Calculated properties

F trapped at a vacancy of P in MoP (P-6m2) was studied in r2SCAN (remark: not checked against measurements), where its log₁₀(N_vac/N_host) for a trapped F fraction of 0.5 at T = 100 °C equals -39.2, its log₁₀(N_vac/N_host) for a trapped F fraction of 0.5 at T = 400 °C equals -22.3 and its log₁₀(N_vac/N_host) for a trapped F fraction of 0.5 at T = 800 °C equals -14.4.